Calculated properties

With hybrid DFT (HSE06), we obtain for AgCr4AlS8 (No. 216) (remark: not the ground state) a calculated widest gap in the density of states around E_F of 1.879 eV, a calculated HOMO-LUMO energy gap ΔE_HL of 1.879 eV and a maximum local spin moment of 3.087 μ_B.

Calculations on Zn substituting for In (site 3 of 3) in In3GaAs4 (P-4m2) (1 in 12) with MACE-MPA-0 (machine-learned potential) yield a substitution energy of 0.09 eV.

Calculations on a neutral Hf-on-Ir antisite in HfIr3B4 (P63/m) (32-atom cell, from the pure elements) with hybrid DFT (HSE06) (remark: doubtful: it includes the strain energy of another functional's geometry) yield a formation enthalpy of 0.62 eV.

With DFT (PBEsol), we obtain for PrRu2P2 (100) (No. 139) (6.0-Å-thick slab) a net magnetic moment μ of 0.44 Bohr magnetons per atom.

With DFT (PBEsol), we obtain for BaSrTaNbO6 (No. 216) a cell volume per atom of 13.3 A^3/atom.

Calculations on Cu substituting for Au in Au2ZnGa2 (No. 194) (on 1 of 12 sublattice sites) with r²SCAN+SOC yield a density of electronic states g(E) within roughly 0.4 eV on either side of the Fermi level of 0.343 states/eV per atom.

Calculations on I substituting for Te (4-fold site) in Sc3Te4 (No. 2) (on 1 of 20 sublattice sites) with GAM yield a density of electronic states g(E) within roughly 0.4 eV on either side of the Fermi level of 0.514 states/eV per atom.

Calculations on the (010) surface of NbW4Mo (Amm2) (9.5 Å film) with DFT (r2SCAN) (remark: doubtful: the cells may differ in a second way, such as a distortion that only some of them made, so their differences needn't come from the stated change) yield a density of electronic states g(E) within roughly 0.2 eV on either side of the Fermi level of 0.792 states/eV per atom.